Computed values

According to LAK, Ti₄CN₃ (space group C2/m) (ε = +1.6% along [100], all other strain components zero) has an electronic density of states near the Fermi level (within about 0.2 eV) of 0.353 states/eV per atom.

At the r2SCAN+D3(BJ) level, AuGa2 (space group Fm-3m) shows an elastic stiffness c44 of 10.19 GPa, a ν (Hill average) of 0.447, a longitudinal wave velocity of the polycrystalline aggregate of 3.210 km s⁻¹, a transverse acoustic velocity vT in polycrystalline form of 0.994 km s⁻¹ and a θD from elastic constants of 127.3 K. In the lab, it shows a Debye temperature of 196 K (fluorite).

At the PET-OMAD-S+D3(BJ) (machine-learned potential) level, Cu₂Al₂S₃Se (space group C2) shows a formation energy of -0.79 eV/atom.

At the PET-OMat-S (machine-learned potential) level, TaNiSi (space group F4̄3m) shows a mean atomic volume of 15.1 Å³/atom.

According to PBE, a free-standing 2D crystal of SnSSe has a formation energy of -0.37 eV/atom.

According to MACE-MPA-0 (machine-learned potential), YSc₃Ga₃N₇ (space group I4mm) has a formation energy of -1.02 eV/atom.

According to PBE, HfSi₂O₆ (space group C2) (remark: without LO-TO splitting) has a maximum zone-center phonon frequency (no LO-TO splitting) of 1066 cm-1.

At the MACE-MPA-0 (machine-learned potential) level, Sc₂BaSnO₆ (space group R3) shows an elastic stiffness c44 of 45.54 GPa, a ν (Hill average) of 0.299, a longitudinal wave velocity of the polycrystalline aggregate of 6.187 km s⁻¹, a transverse acoustic velocity vT in polycrystalline form of 3.313 km s⁻¹ and a θD from elastic constants of 457.8 K.

According to GW (G0W0 from LDA), cubic cadmium(II) sulfide (space group F4̄3m) has a theoretical energy band gap of 2.00 eV. Experiment gives it a band gap of 2.4 eV (zincblende, 300 K, direct).

According to PBEsol, CuPt-ordered Ga2AsSb (space group R3m) (at 6 GPa) has a theoretical energy band gap of 0.00 eV. Experiment gives GaAs0.5Sb0.5 (alloy, F-43m) at ambient pressure a band gap of 0.81 eV.

At the PBEsol level, ZrTiN2 (space group P3m1) (+1% biaxial strain in the (0001) plane) shows a theoretical energy band gap of 0.00 eV.

According to r²SCAN, NdZn2Si2 (space group I4/mmm) (at 8 GPa) has a theoretical energy band gap of 0.00 eV.

According to HSE06@PBE, moissanite-6H (carborundum) (+2.4% isotropic strain within the (112̄0) plane) has a theoretical energy band gap of 2.70 eV. In the lab, unstrained SiC (6H, P63mc) shows a band gap of 2.86 eV (300 K).

At the PBEsol level, Pb₂HfTiO₆ (space group P4/mmm) shows a formation energy of -2.50 eV/atom.

At the PBEsol level, VPt6Si6 (space group P6/mmm) (at 10 GPa) shows a mean atomic volume of 14.4 Å³/atom.

At the PBE level, CoNiZnSn (space group P4mm) (+1.2% biaxial strain in the (001) plane) shows a magnetic moment of 0.18 μ_B/atom.

According to rigid-ion Morse (force field), MgZnSc₄O₈ (space group F4̄3m) has a mean atomic volume of 11.9 Å³/atom.

At the r²SCAN level, NiPtAgAl (space group F4̄3m) shows a mean atomic volume of 14.2 Å³/atom.

According to PBEsol, LaPrCl₆ (space group P6̄) (+0.8% isotropic strain within the (0001) plane) has a mean atomic volume of 25.5 Å³/atom.

At the HSE06 level, caesium iodide (space group Pm3̄m) (at the lattice parameters of CsBr) shows a theoretical energy band gap of 4.96 eV. Measurements on unstrained CsI (Pm-3m) find a band gap of 6.2 eV.

According to PBEsol, PtAu₂CoSi₄ (space group Pm) has a formation energy of -0.31 eV/atom.

According to PBE+D3(BJ), NbWSe₂S₂ (space group P3m1) has a mean atomic volume of 19.2 Å³/atom.

According to r²SCAN, MoGe (space group P6/mmm) has an electronic density of states near the Fermi level (within about 0.2 eV) of 0.577 states/eV per atom.

At the PBE level, a free-standing 2D crystal of InGaTe₂ (remark: doubtful) shows an effective mass of electrons of 0.30 m0.